DFT results

(11-20)-oriented BeZn2S2Se surface [P3m1], 5.6 Å thick layer by r2SCAN → surface formation energy 0.46 J m⁻²